Task: estimate the r²SCAN+rVV10 result for the reaction Ti-O + NH3 → Ti-NH2 + H-O of one molecule with one Ti-O bond in amorphous SrTiO3 (at one 1.98 Å bond picked for a low transition state and for a low product, with the attacked Ti bonded to 5 O, and the leaving O to 3 Ti and 1 Sr at angles of 96°, 107° and 156° to the bond, in the product) (remark: a learned potential made the glass; other bonds change too; the attacked bond doesn't fully break).
Answer: d(Ti–O) between the attacked and leaving atoms 2.15 Å, internuclear distance r between the attacked titanium and the nitrogen of the attacking molecule 2.28 Å, separation of the migrating hydrogen from the molecule-derived nitrogen 2.25 Å and O(leaving)–H(transferred) distance 0.98 Å

Q: What does RPBE//r²SCAN+rVV10 give for the etch step CCl4(g) → CCl3 (on 2 Rh) + Cl (on 3 Rh), where the CCl3 is held only through its Cl, with no bond from its C to the surface (CCl4 breaking its C-Cl bond) on clean Rh(111) surface (lateral cell area of 0.99 nm²) (remark: not checked against measurements; a far lower form of the product probably exists; its electronic state is in doubt; r2SCAN+rVV10's magnetism here may be an artefact)?
A: The energy change from the separated reactants to the product is 0.17 eV.

Task: estimate the one-shot HSE06 on r²SCAN+rVV10 orbitals and geometries result for a free-standing (101) film of 3 cation layers cut from tetragonal (P42/nmc) Hf0.5Zr0.5O2 (indexed on a 3.6 × 3.6 × 5.2 Å cell, Hf and Zr in alternate planes, with 4 × (O replaced by 2 F) on each face per 45 Å² cell) (remark: not checked against measurements; it may have no barrier to the lower form; only metastable).
Answer: E_surf (mean of both faces, relative to the crystal and free HF and H2O at 0 K) -0.61 J/m^2 and E − E_ref (ref.: bulk monoclinic P21/c with isolated HF and H2O at 0 K) -158.8 meV per cation

Q: What does HSE06 on r²SCAN geometries give for a Zn atom (bonded to 4 O; 3.10 Å from the defect) at interstitial H (charge -1; as a hydroxyl; nearest metals Zn at 2.5 Å, Zn at 2.6 Å, In at 2.8 Å, Ga at 2.9 Å and Zn at 3.1 Å) in InGaZnO4 (amorphous, low density, 5.24 g/cm³) (remark: such values missed their lab check; a learned potential made the glass; the structure isn't a minimum in HSE06; metals trap two of the electrons, and in HSE06 such forms are almost never as stable as charge +1)?
A: The QCC C_Q for Zn-67 is 12.6 MHz.

Task: estimate the TASK result for gallium on the arsenic site near the interface of Al2O3 on cation-terminated In0.5Ga0.5As(001) (7.9 Å deep in In0.5Ga0.5As from its bottom cation-terminated (001) interface with Al2O3 (interface 2), site with 2 Ga and 2 In nearest neighbors) (remark: one site in one model; not converged with the cell's size; the same calculation in HSE06 missed its lab check).
Answer: U_eff = E(q+1) + E(q−1) − 2E(q) at q = +1 0.28 eV

Task: estimate the r²SCAN-D4//ωB97X-D3(BJ) result for the gas-phase ligand-exchange reaction MoO2Cl2 + In(CH3)3 → MoO2(CH3)Cl + In(CH3)2Cl (remark: not checked against measurements; DFT didn't confirm the whole path; part of the path wasn't followed, so the barrier may be higher).
Answer: ΔH‡(298 K) from separated reactants on the singlet surface -12.7 kJ mol⁻¹

Q: What does HSE06 give for interstitial hydrogen in amorphous indium silicon zinc oxide (In:Si:Zn = 3:1:2) (S5 (145-atom structural model)) (remark: a learned potential made the glass; not checked against measurements; the RPA puts such levels lower in energy)?
A: The charge transition level ε(+1/-1) below the CBM using the lowest-energy site of each charge state (-1 state restricted to the hydride) is -0.76 eV and the depth of the thermodynamic transition level ε(+1/-1) below the CBM, using the most stable site for each charge is -0.38 eV.

Task: estimate the PBEsol ΔSCF on r²SCAN+rVV10 geometries result for an N atom (bonded to 2 C and Hf; N-C 1.45 Å, N-Hf 2.07 Å; one of 2 alike) of intact adsorbed Hf(NMe2)4 on hydroxylated monoclinic (-111) HfO2 with surface densities of 2.3 × 10¹⁴ cm⁻² terminal OH, 2.3 × 10¹⁴ cm⁻² bridging OH and 2.3 × 10¹⁴ cm⁻² H2O (surface concentration Γ = 0.76 nm⁻²) (remark: its lab check passed, but had no case like this; at best metastable, as a reacted form is lower; a bond of the surface opens).
Answer: binding energy Eb of the nitrogen 1s level with respect to the vacuum level of the surface without adsorbates (calibrated to one measured line) 402.35 eV

Task: estimate the r2SCAN result for an O atom (bonded to 3 Ga; 2.91 Å from the defect) at an O vacancy holding one H (charge -1; as H on metal; the missing O was bonded to 3 Ga; nearest metals Ga at 1.4 Å, Ga at 1.5 Å, Ga at 2.6 Å, Ga at 2.8 Å and Ga at 3.4 Å) in a-Ga2O3 (remark: not checked against measurements; a learned potential made the glass; the structure isn't a minimum in HSE06; metals trap two of the electrons; without the cell's charged background, about 0.2 eV higher per unit of positive charge; with the core hole its sign may differ).
Answer: initial-state chemical shift of the O 1s binding energy from its mean in the defect-free film -0.28 eV and O 1s binding energy shift in the initial-state approximation, relative to the same atom without the defect -0.12 eV

Q: What does r²SCAN+rVV10 give for monoclinic (P21/c) HfO2 with Mg on 6.25% of the cation sites and compensating vacancies on 3.12% of the O sites (clamped to the polar phase's (001) plane at -2% biaxial strain, in its own lowest orientation, one quasi-random Hf30Mg2O62 cell)?
A: The Z*(Mg), mean is 2.23 e, the Z*(Hf), mean is 5.06 e and the Z*(O), mean is -2.52 e.

Task: estimate the LC-ωPBE-D3(BJ)/SMD//B3LYP-D4 result for the aqueous oxidation of the Si-H bond of Si(SiH3)3-H (a cluster model of silicon) by H2O2 (no further explicit waters, etchant at 1 mol/L, one-step oxidation) (remark: this method missed its lab check).
Answer: complexation free energy at 25 °C (reactant complex minus separated reactants) 25.4 kJ mol⁻¹ and ΔG(separated reactants → product complex) at 25 °C -385.9 kJ mol⁻¹

Q: What does r2SCAN give for an O atom (bonded to 3 In; 3.07 Å from the defect) at an O vacancy holding one H (charge -1; as H on metal; the missing O was bonded to 3 In; nearest metals In at 1.8 Å, In at 2.1 Å, In at 2.7 Å, In at 3.5 Å and In at 3.6 Å) in amorphous indium zinc oxide with an atomic In:Zn ratio of 2:1 (remark: not checked against measurements; a learned potential made the glass; it may ionize in a larger cell; metals trap two of the electrons, and in HSE06 such forms are almost never as stable as charge +1; without the cell's charged background, about 0.2 eV higher per unit of positive charge; with the core hole its sign may differ)?
A: The initial-state chemical shift of the O 1s binding energy from its mean in the defect-free film is -0.22 eV and the O 1s binding energy shift in the initial-state approximation, relative to the same atom without the defect is 0.01 eV.

Task: estimate the LAK with a full core hole on r²SCAN geometries result for an O atom (neighbours Ga at 1.84 Å (which has 4 O), Ga at 1.92 Å (5 O), In at 2.08 Å (6 O)) in amorphous 3:2:1 indium-gallium-zinc oxide (no defects, quench #3, broadening = 1 eV, energy calibrated to expt. ZnO peak) (remark: not checked against measurements; a learned potential made the glass).
Answer: O K-edge σ_abs at peak 1 of 4 0.87 Mb, σ_abs at O K-edge peak 2 of 4 0.80 Mb, absolute height of the 3rd of 4 oxygen K-edge absorption peaks 0.81 Mb and σ_abs at the 4th of 4 O K-edge maxima 0.61 Mb

Q: What does RPBE//rev-vdW-DF2 give for the reaction cyclo[C(CH3)(NCH3)N(CH3)SiH]* → SiHC(CH3)(NCH3)2* on Ni/Si-terminated NiSi(010) (axes b < a < c)?
A: The intrinsic activation energy of the surface step, from the adsorbed reactant is 0.32 eV.

Q: What does DD-PBE0 on HSE06 geometries give for a Ru substitutional on Al (Ru(Al)) in sapphire (Al2O3) (charge -2, spin 1/2, about C1 symmetry, nucleus: O with 3 Al at 1.77 to 1.90 Å and 1 Ru at 2.10 Å, 2.1 Å from the atom with the most spin) (remark: this charge is never the stable one)?
A: The isotropic ¹⁷O HFCC is -4.47 MHz, the anisotropic part b of the ¹⁷O hyperfine interaction (A∥ = a_iso + 2b) is -1.23 MHz, the nuclear quadrupole coupling constant of ¹⁷O is 2.27 MHz and the spin density integrated over the atom's Voronoi cell is 0.005 electrons.

Q: What does HSE06 ΔSCF on r²SCAN+rVV10 geometries give for a surface Zn atom (bonded to 3 S, and to Cl of the adsorbate; level with the adsorbate-free surface's top heavy atom) beside reacted SiCl4 (split into Cl3Si (on S and Zn) and Cl (on Zn)) on bare zinc-blende ZnS(110) (surface concentration Γ = 0.82 nm⁻²) (remark: its lab check passed, but had no case like this; its calibration, in a metal, may not carry over; other products may be lower)?
A: The binding energy Eb of the zinc 2p3/2 level with respect to the vacuum level of the surface without adsorbates (calibrated to one measured line) is 1027.36 eV.